Computed values

| Formula | Case | Method | Remark | Quadrupole coupling C_Q of ¹⁷O [MHz] |
|---|---|---|---|---|
| amorphous InGaZnO₄ | O atom (bonded to 2 In and 1 Zn; to 2 In, 1 Ga and 1 Zn without the defect; 3.66 Å from the defect) at interstitial H (charge -1; as a hydroxyl; nearest metals Ga at 2.4 Å, In at 2.6 Å, Ga at 2.7 Å, Zn at 2.8 Å and In at 3.3 Å) | LAK on r²SCAN geometries | such values missed their lab check; a learned potential made the glass; it may ionize in a larger cell; metals trap two of the electrons, and in HSE06 such forms are almost never as stable as charge +1 | 4.11 |
| amorphous multicomponent oxide with In, Ga and Zn cations in a mole ratio of 1:2:1 | O atom (bonded to 3 Ga; 2.72 Å from the defect) at interstitial H (charge -1; as H on metal; nearest metals Ga at 1.6 Å, Ga at 2.4 Å, Ga at 2.7 Å, Ga at 2.8 Å and Zn at 3.4 Å) | HSE06 on r²SCAN geometries | such values missed their lab check; a learned potential made the glass; usually not the lowest form at this charge | 5.52 |
| amorphous In-Ga-Zn oxide (In:Ga:Zn = 2:1:2) | O atom (bonded to 3 In and 1 Zn; 3.08 Å from the defect) at an O vacancy (charge +2; the missing O was bonded to 2 In and 1 Zn; nearest metals In at 2.3 Å, In at 2.4 Å, Zn at 2.8 Å, In at 2.8 Å and In at 3.1 Å) | HSE06 on r²SCAN geometries | such values missed their lab check; a learned potential made the glass; the sign means little, as η is near 1 | -2.14 |
| amorphous multicomponent oxide with In, Ga and Zn cations in a mole ratio of 1:3:6 | O atom (bonded to 1 Ga and 3 Zn at 1.88 to 2.16 Å), quenched sample no. 2, free of defects | r²SCAN with semicore states | such values missed their lab check; a learned potential made the glass; the sign means little, as η is near 1 | -2.09 |